formula & symmetry & case & functional & remark & result \\
\hline
Ba6 Co1 O18 Sc2 Ta3 & P-6m2, no. 187 & - & HSE06 & - & calculated smallest direct band-gap energy Eg,dir 3.47 eV; calculated E_gap with SO coupling 3.37 eV \\
Nb2MoSb2AsTe4 & I-42m & (112) surface & r2SCAN+rVV10 & may be polar & surface formation energy 1.1 J m⁻² \\
Bi2Ti2O7 & I-42d & gap: G0W0, wavelength: 248, period: 100, width: 30, height: 150 & r2SCAN with the gap of G₀W₀@r2SCAN, with independent particles & - & refractive index n of the film at 248 nm 3.41; imaginary refractive index k of the film at 248 nm 1.38 \\
Ba2SrPd2 intermetallic & R-3, no. 148 & - & r2SCAN & - & net magnetization 0.0 Bohr magnetons per atom \\